DFT results

HSE06 on r2SCAN geometries predicts that an O atom (bonded to 2 Ga and 2 Zn at 1.87 to 2.10 Å) in amorphous oxide of Ga and Zn in the atomic ratio 1:1 (defect-free, quenched sample 2) (remark: such values missed their lab check; a learned potential made the glass) has a quadrupole coupling C_Q of ¹⁷O of 3.12 MHz.

HSE06 ΔSCF on r2SCAN+rVV10 geometries predicts that a surface O atom (bonded to H and Si, and to Nb of the adsorbate; donating an H bond to O; level with the adsorbate-free surface's top heavy atom) beside intact adsorbed NbF5 on α-cristobalite SiO2 (101) with silanol number α_OH = 4.9 nm⁻² (single silanols) (coverage 0.61 per nm²) (remark: its lab check passed, but had no case like this) has a core-level O 1s binding energy (from the vacuum level of the adsorbate-free surface, calibrated to one measured line) of 539.69 eV and a core-level O 1s binding-energy shift (relative to the substrate's own line) of 1.74 eV.

B2GP-PLYP-D3(BJ)//ωB97X-D3(BJ) predicts that the dissociative (e,2e) reaction of gas-phase TiCl3 leading to neutral TiCl2 and the Cl⁺ ion (remark: not checked against measurements) has a thermochemical threshold energy at 0 K of 17.35 eV.

r2SCAN with HSE06 band edges predicts that Bi on Zr's site in HfZrO4 (space group P21) (an ordered alloy) (remark: a further charge may be stable; this method missed its lab check) has a highest stable charge of 1 e and a lowest stable charge of -1 e.

DFT (r2SCAN) gives cleavage through a sheet of interstitial H in the (110) plane of InP (space group F-43m) (8.11 H per nm² or 2 per primitive cell of the plane, neutral cell, cut between atomic planes 2.09 Å apart, with In and P outermost on both sides) (remark: the guests' form in the crystal is probably only metastable; on a k-mesh that may miss the band edges) a calculated band gap (at a rigid opening of 0.25 Å) of 0.86 eV, a calculated band gap (at a rigid opening of 0.45 Å) of 0.77 eV, a calculated band gap (at a rigid opening of 0.65 Å) of 0.71 eV, a calculated band gap (at a rigid opening of 0.9 Å) of 0.63 eV, a calculated band gap (at a rigid opening of 1.4 Å) of 0.50 eV and a calculated band gap (at a rigid opening of 2.2 Å) of 0.45 eV.

PBE0-D3(BJ)//ωB97X-D3(BJ) gives the gas-phase ion-pair formation e⁻ + Zr(MeCp)Me(OMe) → Zr(MeCp)(OMe)⁺ + CH3⁻ + e⁻ (remark: not checked against measurements) a thermochemical threshold energy at 0 K of 8.57 eV.

rev-vdW-DF2 gives H2 adsorbed on Ni-terminated δ-Ni2Si(100) (axes b < a < c) a shortest bond from adsorbate H to surface Ni of 1.64 Å and a H-H bond length within the adsorbate of 0.84 Å.

PBE0-D3(BJ)//ωB97X-D3(BJ) predicts that the gas-phase ion-pair formation e⁻ + Si(NEt2)(OMe)2 → Si(OMe)2⁺ + NEt2⁻ + e⁻ (remark: not checked against measurements) has a thermochemical threshold energy at 0 K of 9.77 eV.

DFT (r2SCAN) gives Ta monovacancy in a-Ta2N (mean over sites) (remark: not checked against measurements; a learned potential made the glass; sites were chosen for an easy hop of the host's atom) a formation energy (against bulk Ta) of 2.19 eV.

harmonic transition-state theory on r2SCAN+rVV10//rev-vdW-DF2 gives the reaction Ru(acac)2(CO)* → Ru(acac)(CO)* + acac* on Ru(10-15) (acac: acetylacetonate) (remark: the same calculation in rev-vdW-DF2 missed its lab check on barriers; the barrier may be far too high, as the path may not begin at the reactant's lowest pose; no saddle, and the path may rise further) a log10 of the forward rate constant in s⁻¹ (200 °C) of 8.9, a log10 of the forward rate constant in s⁻¹ (300 °C) of 9.3, a log10 of the forward rate constant in s⁻¹ (400 °C) of 9.7 and a log10 of the backward rate constant in s⁻¹ (300 °C, per site at unit coverages) of 1.4.

HSE06 on r2SCAN geometries gives an O atom (neighbours Ga at 1.86 Å (which has 4 O), Ga at 1.91 Å (4 O), Ga at 2.03 Å (5 O); 3.89 Å from the defect) at interstitial H (charge -1; as H on metal; nearest metals Ga at 1.6 Å, Ga at 1.9 Å, Ga at 2.8 Å, Ga at 2.9 Å and Ga at 2.9 Å) in non-crystalline Ga2O3 (remark: such values missed their lab check; a learned potential made the glass; usually not the lowest form at this charge) a quadrupole coupling C_Q of ¹⁷O of 5.89 MHz and a field-gradient asymmetry η of 0.62.

ωB97X-D3(BJ) gives gaseous SiHFBr⁻ (singlet, anion of: bromofluorosilyl radical) a Hirshfeld charge on the Si atom of -0.14 e, a Hirshfeld charge on the H atom of -0.16 e, a Hirshfeld charge on the F atom of -0.30 e and a Hirshfeld charge on the Br atom of -0.41 e.

r2SCAN+rVV10 predicts that a freestanding HfO2 membrane with (001) faces and 6 cation layers, derived from the monoclinic P21/c polymorph (bare) (remark: not checked against measurements) has an effective coordination number in cation layer 1 (counted from the surface, mean of both faces) of 4.9, an effective coordination number in cation layer 2 (counted from the surface, mean of both faces) of 6.3 and an effective coordination number in cation layer 3 (counted from the surface, mean of both faces) of 6.6.

DFT (r2SCAN) gives an O atom (bonded to 3 In and 1 Zn; to 3 In without the defect; 3.03 Å from the defect) at an O vacancy holding one H (charge -1; as H on metal; the missing O was bonded to 1 In, 1 Ga and 2 Zn; nearest metals Zn at 1.6 Å, In at 2.0 Å, In at 2.2 Å, Zn at 2.3 Å and Ga at 3.0 Å) in amorphous indium gallium zinc oxide with an atomic ratio of In:Ga:Zn = 4:2:3 (remark: not checked against measurements; a learned potential made the glass; it may ionize in a larger cell; metals trap two of the electrons, and in HSE06 such forms are almost never as stable as charge +1; without the cell's charged background, about 0.2 eV higher per unit of positive charge; with the core hole its sign may differ) an initial-state O 1s binding-energy shift (relative to its element's mean in the defect-free film) of 0.22 eV and an initial-state O 1s binding-energy shift (relative to the same atom without the defect) of 0.47 eV.

r2SCAN with semicore states predicts that an O atom (bonded to 1 In and 3 Zn at 1.99 to 2.24 Å) in amorphous indium gallium zinc oxide with an atomic ratio of In:Ga:Zn = 2:1:2 (defect-free, quenched sample 3) (remark: such values missed their lab check; a learned potential made the glass) has a quadrupole coupling C_Q of ¹⁷O of -3.55 MHz.

PBEsol ΔSCF on r2SCAN+rVV10 geometries predicts that an F atom (bonded to Si; F-Si 1.69 Å; one of 3 alike) of intact adsorbed SiF4 on a-Al2O3 functionalized with OH at 7.2 groups/nm² (coverage 0.90 per nm²) (remark: not checked against measurements; one small patch, and a learned potential made the glass; the surface is metastable, as it has a lower form; a bond of the surface opens) has a core-level F 1s binding-energy shift (relative to F bonded to Si in gaseous SiF4) of -3.47 eV.

HSE06 on r2SCAN geometries predicts that a Zn atom (bonded to 5 O at 1.92 to 2.49 Å) in amorphous indium gallium zinc oxide with an atomic ratio of In:Ga:Zn = 1:3:6 (defect-free, quenched sample 2) (remark: such values missed their lab check; a learned potential made the glass) has a quadrupole coupling C_Q of ⁶⁷Zn of 20.7 MHz.

transition-state theory on optB88-vdW//r2SCAN+rVV10 gives the reaction Mo(C6H6)2 → C12H11Mo* + H* (by C-H scission) at a full inhibitor layer of acetylacetone (enol) (bound by Hacac → C5H7O2* + ½ H2; 2.7 per nm²), less one molecule per cell, on bare W(110) (1.48 nm² cell, gas at 10 Pa) (remark: not checked against measurements; a spectator ligand has slipped on or left its metal; a structure isn't fully relaxed; other bonds change too; with estimated vibrations) a log10 of the net rate per site in s⁻¹, ignoring competing reactions (150 °C) of 4.2, a log10 of the net rate per site in s⁻¹, ignoring competing reactions (250 °C) of 4.2 and a log10 of the net rate per site in s⁻¹, ignoring competing reactions (350 °C) of 4.1.

ωB97M-V/SMD//B3LYP-D4 predicts that the second transition state in the aqueous cleavage of the P-O bond of PO(OH)2-OSi(OH)3 (a cluster model of phosphosilicate glass) by water (3 further explicit waters, in pure water, associative path; at this point: H transfer) has a P-O Wiberg bond order (bond to the leaving group) of 0.53, an intrinsic atomic orbital charge on the central P of 2.21 e and an intrinsic atomic orbital charge on the leaving O of -1.02 e.

DFT (LDA) predicts that polar Pca2₁ ZrO2 containing Mg on 3.12% of cation sites together with compensating O-site vacancies on 1.56% of O sites ((111) film at -3% biaxial strain, one quasi-random Zr31MgO63 cell) (remark: not checked against measurements) has a mean static permittivity (at fixed strain) of 24.3, a static permittivity normal to the film (at fixed strain) of 25.8, a mean optical permittivity of 5.42, a static permittivity along the long axis a (at fixed strain) of 19.7, a static permittivity along b (at fixed strain) of 24.1 and a static permittivity along the polar axis c (at fixed strain) of 29.2.

rev-vdW-DF2 predicts that CH2C(O)CHC(CH)O adsorbed on Rh(111) precovered with 4.0 N per nm² (1.01 nm² cell) has a net Bader charge on the adsorbate of -0.58 e, a work function change on adsorption of 0.28 eV and a highest harmonic wavenumber of the adsorbate of 3092 cm-1.

transition-state theory on r2SCAN+rVV10 gives MoCl5 adsorbed on a full inhibitor layer of bis(dimethylamino)dimethylsilane (bound by SiMe2(NMe2)2 → SiC4H12N* + C2H6N*; 1.1 per nm²) on bare TiN(100) surface (1.78 nm² cell, gas at 10 Pa) (remark: not checked against measurements; with estimated vibrations) a log10 of the equilibrium fractional coverage by the intact molecule, ignoring reactions (400 °C) of 0.0.

r2SCAN with a full core hole predicts that an O atom (of a hydroxyl; neighbours In at 2.17 Å (which has 5 O), Zn at 2.26 Å (6 O), In at 2.27 Å (5 O); H at 0.971 Å; 0.97 Å from the defect) at interstitial H (charge +1; as a hydroxyl; nearest metals In at 2.5 Å, In at 2.6 Å, Zn at 2.7 Å, In at 2.8 Å and Zn at 2.8 Å) in amorphous indium gallium zinc oxide with an atomic ratio of In:Ga:Zn = 1:1:2 (1 eV broadening, energy scale calibrated to ZnO's measured peak) (remark: not checked against measurements; a learned potential made the glass) has a peak cross-section of the O K-edge absorption (1st of 2 peaks) of 1.16 Mb and a peak cross-section of the O K-edge absorption (2nd of 2 peaks) of 1.07 Mb.

harmonic transition-state theory on rev-vdW-DF2 predicts that the surface reaction NH3(ads) + F(ads) → NH2(ads) + HF(ads) on Mo(321) (remark: this method missed its lab check on barriers) has a log10 of the forward rate constant in s⁻¹ (200 °C, per site at unit coverages) of 1.0, a log10 of the forward rate constant in s⁻¹ (300 °C, per site at unit coverages) of 2.9, a log10 of the forward rate constant in s⁻¹ (400 °C, per site at unit coverages) of 4.3 and a log10 of the backward rate constant in s⁻¹ (300 °C, per site at unit coverages) of 9.6.

hybrid DFT (HSE06) gives a C atom (bonded to 1 O at 1.47 Å and 3 Si at 1.88 to 1.93 Å; 0.6 Å into the 4H-SiC from the interface) in a stack of SiO2-covered 4H-SiC(11-20) (remark: one small model of the interface) an intrinsic-atomic-orbital (IAO) charge of C (ground state) of -0.60 e.

r2SCAN + T-matrix and Boltzmann transport predicts that arsenic replacing nitrogen (As_N) in BN (space group F-43m) (charge +2, no free-carrier scattering, 1e20 defects/cm³) (remark: this method missed its lab check on dopants that give free carriers; the defect's scattering is probably a little low; rough, as its electronic state depends on the k-points; the force constants are rough) has a mean phonon-defect scattering rate (3 THz) of 2.1 ns⁻¹, a mean phonon-defect scattering rate (4 THz) of 8.6 ns⁻¹, a mean phonon-defect scattering rate (6 THz) of 210 ns⁻¹, a mean phonon-defect scattering rate (8 THz) of 490 ns⁻¹, a mean phonon-defect scattering rate (12 THz) of 240 ns⁻¹ and a mean phonon-defect scattering rate (16 THz) of 200 ns⁻¹.

DFT (r2SCAN) predicts that the O-site N dopant in amorphous InGaZnO (In/Ga/Zn = 2/2/1) (at an O site originally bonded to Ga at 1.83 Å, Zn at 1.99 Å, In at 2.18 Å) (remark: a learned potential made the glass; not checked against measurements, and a related check on crystals missed; one site in one model) has a transition level above valence band (+1/-1) of 0.66 eV.

LAK + defect scattering theory predicts that Cl on Al's site in Mo3Al (space group Pm-3n) (remark: not checked against measurements) has a residual resistivity in the dilute limit of 20.2 μΩ cm per at.%.

hybrid DFT (HSE06) gives Hf0.5Zr0.5O2:Ge (6.25 cat%) in the monoclinic P21/c phase (stress-free, one quasi-random Hf15Zr15Ge2O64 cell) (remark: not checked against measurements) a shortest edge of the pseudocubic cell of 5.119 Å, a middle edge of the pseudocubic cell of 5.135 Å and a longest edge of the pseudocubic cell of 5.339 Å.

PBEsol + Boltzmann transport with a constant relaxation time predicts that Chevrel-phase AgMo6Se8 (r2SCAN structure) (remark: the same calculation in r2SCAN missed its lab check on Hall coefficients for a constant mean free path) has an ordinary weak-field Hall coefficient at 295 K (negative if electron-like) (field along a) of -5.80 ×10⁻¹⁰ m³/C, an ordinary weak-field Hall coefficient at 295 K (negative if electron-like) (field along c) of -10.4 ×10⁻¹⁰ m³/C and an ordinary weak-field Hall coefficient at 295 K (negative if electron-like) (averaged over directions) of -7.35 ×10⁻¹⁰ m³/C.

HISS gives H interstitial in low-density amorphous InGaZnO4 (4.75 g/cm³) (mean over sites) (remark: a learned potential made the glass; not checked against measurements) a lowest single-hop barrier (charge +1, the proton moves to another O) of 0.85 eV.

r2SCAN-D4//ωB97X-D3(BJ) gives dissociative electron capture by gaseous InHI2 to give InHI + I⁻ (remark: not checked against measurements) a thermochemical threshold energy at 0 K of -0.26 eV.